Simulation summary

Calculations on adsorbed Nb(CH3)Cl2 on Si-terminated NbSi2(10-12) with rev-vdW-DF2 (remark: the surface itself rearranges) yield a shortest Nb–Si bond length between adsorbate and surface of 2.60 Å, a d_min(Nb_ads-Nb_surf) of 2.95 Å, a shortest C–Nb bond length between adsorbate and surface of 2.56 Å, a shortest H–Nb bond length between adsorbate and surface of 2.26 Å, a shortest Cl–Nb bond length between adsorbate and surface of 2.56 Å and an intra-adsorbate Nb–C bond length of 2.25 Å.